C8H6O5Zn (Pca21) by HSE06 hybrid DFT => computed band gap 4.66 eV